An In atom (bonded to 4 O; to 5 O without the defect; 3.03 Å from the defect) at an O vacancy holding two H (charge +2; as one H on metal and a hydroxyl; the missing O was bonded to 2 In, 1 Ga and 1 Zn; nearest metals Ga at 1.9 Å, Zn at 2.4 Å, In at 2.7 Å, In at 3.0 Å and In at 3.7 Å) in amorphous phase of In-Ga-Zn-O with 3:2:1 cation stoichiometry was studied in HSE06 on r²SCAN geometries (remark: such values missed their lab check, which had only other elements; a learned potential made the glass), where its quadrupole coupling constant C_Q of ¹¹⁵In equals -206 MHz.
Within r²SCAN, an In atom (neighbours O at 2.10, 2.11, 2.13 and 2.33 Å; H at 1.81 Å; nearest metal Ga at 2.91 Å; 1.81 Å from the defect) at interstitial H (charge -1; as H on metal; nearest metals In at 1.8 Å, In at 2.0 Å, Ga at 3.0 Å, Ga at 3.0 Å and In at 3.1 Å) in amorphous InGaZnO₄ (remark: such values missed their lab check, which had only other elements; a learned potential made the glass; usually not the lowest form at this charge; includes a lasting rearrangement of the glass) is found to have a quadrupole coupling constant C_Q of ¹¹⁵In of -169 MHz and an asymmetry parameter of the nuclear quadrupole interaction of 0.54.
Within HSE06 on r²SCAN geometries, an In atom (bonded to 6 O; 3.72 Å from the defect) at an O vacancy holding two H (charge 0; as two H on metals; the missing O was bonded to 3 In and 1 Ga; nearest metals Ga at 1.9 Å, In at 2.2 Å, In at 2.3 Å, In at 2.5 Å and In at 3.4 Å) in amorphous InGaO_x (In/Ga = 2/1) (remark: such values missed their lab check, which had only other elements; a learned potential made the glass) is found to have a quadrupole coupling constant C_Q of ¹¹⁵In of 100 MHz.
An In atom (bonded to 5 O; 2.98 Å from the defect) at an O vacancy holding one H (charge -1; as H on metal; the missing O was bonded to 3 In and 1 Ga; nearest metals Ga at 1.3 Å, In at 1.7 Å, In at 2.6 Å, In at 2.6 Å and In at 3.7 Å) in amorphous In-Ga oxide (In:Ga = 3:1) was studied in HSE06 on r²SCAN geometries (remark: such values missed their lab check, which had only other elements; a learned potential made the glass; metals trap two of the electrons, and in HSE06 such forms are almost never as stable as charge +1), where its quadrupole coupling constant C_Q of ¹¹⁵In equals 392 MHz.
An In atom (bonded to 6 O at 2.13 to 2.24 Å) in amorphous In-Ga-Zn oxide (In:Ga:Zn = 4:1:1) (defect-free, quenched sample 3) was studied in LAK on r²SCAN geometries (remark: such values missed their lab check, which had only other elements; a learned potential made the glass; the sign means little, as η is near 1), where its quadrupole coupling constant C_Q of ¹¹⁵In equals -64 MHz.
Within LAK on r²SCAN geometries, an In atom (with a share of the trapped electrons; neighbours O at 2.18, 2.20, 2.22 and 2.23 Å; nearest metal In at 3.09 Å; 2.04 Å from the defect) at an O vacancy (charge 0; the missing O was bonded to 3 In and 1 Zn; nearest metals In at 1.8 Å, In at 2.0 Å, Zn at 2.1 Å, In at 2.6 Å and Ga at 3.3 Å) in amorphous In-Ga-Zn oxide (In:Ga:Zn = 2:1:1) (remark: such values missed their lab check, which had only other elements; a learned potential made the glass) is found to have a quadrupole coupling constant C_Q of ¹¹⁵In of 141 MHz and an asymmetry parameter of the nuclear quadrupole interaction of 0.85.
Within HSE06 on r²SCAN geometries, an In atom (bonded to 6 O; to 5 O without the defect; 1.95 Å from the defect) at an O vacancy (charge +2; the missing O was bonded to 2 In and 2 Zn; nearest metals In at 2.0 Å, Zn at 2.3 Å, Zn at 2.3 Å, In at 3.0 Å and Zn at 3.4 Å) in amorphous In-Ga-Zn oxide (In:Ga:Zn = 3:1:1) (remark: such values missed their lab check, which had only other elements; a learned potential made the glass; includes a lasting rearrangement of the glass) is found to have a quadrupole coupling constant C_Q of ¹¹⁵In of -301 MHz.
Within LAK on r²SCAN geometries, an In atom (bonded to 5 O; to 4 O without the defect; 3.06 Å from the defect) at an O vacancy holding two H (charge +2; as one H on metal and a hydroxyl; the missing O was bonded to 4 In; nearest metals In at 1.9 Å, In at 2.2 Å, In at 2.3 Å, In at 2.3 Å and Zn at 3.5 Å) in amorphous InZnO_x (In/Zn = 1/1) (remark: such values missed their lab check, which had only other elements; a learned potential made the glass) is found to have a quadrupole coupling constant C_Q of ¹¹⁵In of 243 MHz.
An In atom (bonded to 6 O; 2.89 Å from the defect) at interstitial H (charge +1; as a hydroxyl; nearest metals Zn at 2.5 Å, Zn at 2.7 Å, Zn at 2.8 Å, In at 2.9 Å and Ga at 3.6 Å) in amorphous phase of In-Ga-Zn-O with 4:2:3 cation stoichiometry was studied in r²SCAN (remark: such values missed their lab check, which had only other elements; a learned potential made the glass), where its quadrupole coupling constant C_Q of ¹¹⁵In equals -162 MHz and its asymmetry parameter of the nuclear quadrupole interaction equals 0.19.
Within r²SCAN, an In atom (bonded to 5 O at 2.02 to 2.25 Å) in amorphous phase of In-Ga-Zn-O with 5:1:3 cation stoichiometry (quenched structure 2, no defects) (remark: such values missed their lab check, which had only other elements; a learned potential made the glass; the sign means little, as η is near 1) is found to have a quadrupole coupling constant C_Q of ¹¹⁵In of 194 MHz and an asymmetry parameter of the nuclear quadrupole interaction of 0.90.
An In atom (bonded to 5 O at 2.06 to 2.41 Å) in amorphous InGaO_x (In/Ga = 1/5) (quenched structure 1, no defects) was studied in r²SCAN with semicore states (remark: such values missed their lab check, which had only other elements; a learned potential made the glass; the sign means little, as η is near 1), where its quadrupole coupling constant C_Q of ¹¹⁵In equals -139 MHz.
Within r²SCAN, an In atom (bonded to 4 O; to 5 O without the defect; 2.82 Å from the defect) at an O vacancy (charge 0; the missing O was bonded to 1 In, 1 Ga and 2 Zn; nearest metals Ga at 1.7 Å, Zn at 1.7 Å, Zn at 1.9 Å, In at 2.8 Å and Ga at 3.5 Å) in amorphous phase of In-Ga-Zn-O with 1:3:6 cation stoichiometry (remark: such values missed their lab check, which had only other elements; a learned potential made the glass) is found to have a quadrupole coupling constant C_Q of ¹¹⁵In of 289 MHz and an asymmetry parameter of the nuclear quadrupole interaction of 0.15.